DFT results

Formula	Case	Theory	Remark	Result
a-HfO₂ slab with 6.7 surface OH per nm²	reaction O-H* + HfCl4 → O-HfCl3* + HCl at a full inhibitor layer of methanethiol (bound by MeSH + OH* → CH3S* + H2O; 3.3 per nm²), supercell area of 1.19 nm²	rev-vdW-DF2//r2SCAN+rVV10	not checked against measurements; one patch of a glass that a learned potential made	saddle-point energy relative to the isolated reactants -0.76 eV; reaction barrier from the adsorbed state 0.51 eV; ΔETS = ETS(with inhibitor) − ETS(without inhibitor), best site on each surface 0.56 eV; ΔE_rxn (separated reactants → adsorbed products) -1.19 eV; energy of the separated products relative to the separated reactants -0.76 eV
a-SiO₂ slab with 4.1 surface OH per nm²	reaction Ru(tmm)(CO)3 → Ru(tmm)(CO)2* + CO (Ru(tmm)(CO)3 = tricarbonyl(trimethylenemethane)ruthenium) at a full inhibitor layer of phenol (bound by phenol + OH* → C6H5O* + H2O; 4.1 per nm²), less one molecule per cell,, supercell area of 1.45 nm²	optB88-vdW//r2SCAN+rVV10	not checked against measurements; from a constrained structure, not a true saddle; one patch of a glass that a learned potential made; the constraint may raise the top; the slab has a lower form	saddle-point energy relative to the isolated reactants 1.98 eV; reaction barrier from the adsorbed state 2.78 eV; ΔETS = ETS(with inhibitor) − ETS(without inhibitor), best site on each surface 1.27 eV